DFT results

CoLiNaS2 [Cm] by r2SCAN → mean Co-site bond distance (CN = 4) 2.354 Å
Ca2Co2N3 [C2/m] by PBEsol → mean Co-site bond distance (CN = 4) 1.889 Å